DFT results

TASK gives V_O near the Al₂O₃/GaN(0001) interface (Al₂O₃/GaN interface #2 (N-polar, (0001̄)), 1.1 Å on the amorphous Al₂O₃ side, bonded to 3 Al) (remark: one site in one model; the glass itself may hold the carrier; a nearby site is lower; a lower state of another sort isn't counted; a lower structure may be missing; the same calculation in HSE06 missed its lab check) a thermodynamic charge transition level ε(+2/+1) referenced to the GaN valence band maximum of 0.59 eV.
TASK gives an O vacancy near the interface of SiO2 on the polar faces of GaN (3.6 Å into the amorphous SiO2 from interface 1, the Ga face, (0001), of GaN against SiO2, at a site bonded to 2 Si) (remark: one site in one model; a metastable level in HSE06; a nearby site is lower; a lower state of another sort isn't counted; the same calculation in HSE06 missed its lab check) a thermodynamic charge transition level ε(+1/0) referenced to the GaN valence band maximum of 1.59 eV.
HSE06 predicts that interstitial H near the interface of Si₃N₄ on the polar faces of GaN (5.4 Å into the GaN from interface 2, the N face, (000-1), of GaN against Si3N4, bonded to 1 Ga + 1 N at charge +1, bonded to 3 Ga at charge -1) (remark: one site in one model; this method missed its lab check) has a thermodynamic charge transition level ε(+1/-1) referenced to the GaN valence band maximum of 2.77 eV, a (+1/-1) charge transition level below the CBM of GaN of 0.44 eV, an Et − Ev (+1/-1), a-Si₃N₄ of 2.52 eV and an EC − Et (+1/-1, a-Si₃N₄) of 1.92 eV.